DFT results

* MnNi2Cl6 in C2/m, sheet, 2 layers: rev-vdW-DF2 average distance from each atom to its closest neighbor 2.404 Å, vertical distance between the top and bottom atoms 8.594 Å, average spacing between adjacent layers 5.789 Å
* HfSnO₄ in No. 14, (010) facet, 7.2 Å thin film: PBEsol average distance from each atom to its closest neighbor 2.003 Å, separation of the film's two opposite outermost atomic planes 6.807 Å, smallest interatomic separation 1.968 Å
* BiSbSeTe₂ in No. 160, nanosheet, 1L nanosheet: rev-vdW-DF2 average distance from each atom to its closest neighbor 3.027 Å, vertical distance between the top and bottom atoms 7.212 Å, unit cell dimension a 4.249 Å
* trigonal Te in P3121, (10-11) surface, 15.8 Å film: PBE average distance from each atom to its closest neighbor 2.861 Å, separation of the film's two opposite outermost atomic planes 12.72 Å, smallest interatomic separation 2.813 Å
* CoFe in No. 221, (110) facet, 7.8 Å thin film: LDA average distance from each atom to its closest neighbor 2.351 Å, separation of the film's two opposite outermost atomic planes 5.923 Å, smallest interatomic separation 2.307 Å
* Pd4Ni2Si3 in Amm2, (010) surface, 10.6 Å film: PBEsol average distance from each atom to its closest neighbor 2.338 Å, separation of the film's two opposite outermost atomic planes 9.367 Å, smallest interatomic separation 2.269 Å
* TiMoN₂ in No. 187, (112̄0) facet, 4.3 Å thin film: PBE average distance from each atom to its closest neighbor 2.040 Å, separation of the film's two opposite outermost atomic planes 2.701 Å, smallest interatomic separation 1.995 Å
* NiCuIn in No. 156, (112̄0) facet, 4.3 Å thin film: PBE average distance from each atom to its closest neighbor 2.585 Å, separation of the film's two opposite outermost atomic planes 2.899 Å, smallest interatomic separation 2.525 Å
* Zr₂Fe in No. 140, (101) facet, 8.3 Å thin film: r²SCAN average distance from each atom to its closest neighbor 2.521 Å, separation of the film's two opposite outermost atomic planes 6.870 Å, smallest interatomic separation 2.460 Å
* Rh in Fm-3m, (311) surface, 9.1 Å film: PBEsol average distance from each atom to its closest neighbor 2.597 Å, separation of the film's two opposite outermost atomic planes 7.672 Å, smallest interatomic separation 2.586 Å
* MnP-type PtSi, (010) facet, 7.3 Å thin film: PBE average distance from each atom to its closest neighbor 2.390 Å, separation of the film's two opposite outermost atomic planes 5.408 Å, smallest interatomic separation 2.363 Å
* Co3Pd in Imm2, (100) surface, 6.4 Å film: PBEsol average distance from each atom to its closest neighbor 2.387 Å, separation of the film's two opposite outermost atomic planes 5.453 Å, smallest interatomic separation 2.328 Å
* Al6SbAs5 in P31m, (10-10) surface, 18.3 Å film: PBEsol average distance from each atom to its closest neighbor 2.461 Å, separation of the film's two opposite outermost atomic planes 16.77 Å, smallest interatomic separation 2.396 Å
* CaCuAlSb2 in P3m1, (11-20) surface, 4.4 Å film: PBEsol average distance from each atom to its closest neighbor 2.660 Å, separation of the film's two opposite outermost atomic planes 2.880 Å, smallest interatomic separation 2.505 Å
* Li₄SSe in No. 166, (112̄0) facet, 8.3 Å thin film: PBE average distance from each atom to its closest neighbor 2.443 Å, separation of the film's two opposite outermost atomic planes 6.389 Å, smallest interatomic separation 2.381 Å
* BaPtSi in P213, (001) surface, 13.3 Å film: PBEsol average distance from each atom to its closest neighbor 2.592 Å, separation of the film's two opposite outermost atomic planes 11.80 Å, smallest interatomic separation 2.301 Å
* HfSnS₂Te₂ in No. 6, nanosheet, thickness of 2 layers: PBE+D3(BJ) average distance from each atom to its closest neighbor 2.657 Å, vertical distance between the top and bottom atoms 9.711 Å, average spacing between adjacent layers 6.406 Å
* Sn3SeTe2 in C2/m, (010) surface, 6.6 Å film: r²SCAN average distance from each atom to its closest neighbor 2.977 Å, separation of the film's two opposite outermost atomic planes 4.348 Å, smallest interatomic separation 2.797 Å
* hcp Co, (101̄0) facet, 8.5 Å thin film: PBEsol average distance from each atom to its closest neighbor 2.407 Å, separation of the film's two opposite outermost atomic planes 6.931 Å, smallest interatomic separation 2.392 Å
* PdSbTe in P213, (001) surface, 6.6 Å film: PBE average distance from each atom to its closest neighbor 2.677 Å, separation of the film's two opposite outermost atomic planes 5.181 Å, smallest interatomic separation 2.620 Å
* 2H-MoTe2 in P63/mmc, sheet, 3 layers: r2SCAN+rVV10 average distance from each atom to its closest neighbor 2.723 Å, vertical distance between the top and bottom atoms 17.84 Å, average spacing between adjacent layers 7.122 Å
* GaAl₂Sb₃ in No. 156, (112̄0) facet, 8.7 Å thin film: r²SCAN average distance from each atom to its closest neighbor 2.654 Å, separation of the film's two opposite outermost atomic planes 7.139 Å, smallest interatomic separation 2.634 Å
* CsTlClBr in P4mm, (110) surface, 10.3 Å film: PBE average distance from each atom to its closest neighbor 3.159 Å, separation of the film's two opposite outermost atomic planes 6.996 Å, smallest interatomic separation 2.883 Å
* CoNiCu in No. 107, (110) facet, 5.2 Å thin film: PBEsol average distance from each atom to its closest neighbor 2.407 Å, separation of the film's two opposite outermost atomic planes 3.509 Å, smallest interatomic separation 2.360 Å
* BiInSe₃ in No. 160, nanosheet, thickness of 3 layers: PBE+D3(BJ) average distance from each atom to its closest neighbor 2.799 Å, vertical distance between the top and bottom atoms 25.34 Å, average spacing between adjacent layers 9.332 Å
* BaPb₃ in No. 166, (0001) facet, 22.9 Å thin film: PBEsol average distance from each atom to its closest neighbor 3.358 Å, separation of the film's two opposite outermost atomic planes 19.89 Å, smallest interatomic separation 3.192 Å
* zinc-blende CdS, (110) facet, 10.3 Å thin film: PBEsol average distance from each atom to its closest neighbor 2.477 Å, separation of the film's two opposite outermost atomic planes 8.540 Å, smallest interatomic separation 2.442 Å
* W₂CrMoO₁₂ in No. 8, nanosheet, 1L nanosheet: rVV10 average distance from each atom to its closest neighbor 1.750 Å, vertical distance between the top and bottom atoms 6.423 Å, unit cell dimension a 7.304 Å, b-axis lattice constant 7.663 Å
* Ta₂NbN₃ in No. 190, (101̄0) facet, 9.1 Å thin film: PBE average distance from each atom to its closest neighbor 2.034 Å, separation of the film's two opposite outermost atomic planes 8.119 Å, smallest interatomic separation 1.956 Å
* Mg₃Zn₂O₅ in No. 71, (001) facet, 22.5 Å thin film: PBEsol average distance from each atom to its closest neighbor 2.084 Å, separation of the film's two opposite outermost atomic planes 20.98 Å, smallest interatomic separation 1.999 Å
* Sc3AlN4 in C2/m, (010) surface, 7.7 Å film: r²SCAN average distance from each atom to its closest neighbor 2.040 Å, separation of the film's two opposite outermost atomic planes 6.161 Å, smallest interatomic separation 1.874 Å
* Ti₃Cr₂N₅ in No. 12, (100) facet, 4.3 Å thin film: PBEsol average distance from each atom to its closest neighbor 1.878 Å, separation of the film's two opposite outermost atomic planes 3.139 Å, smallest interatomic separation 1.774 Å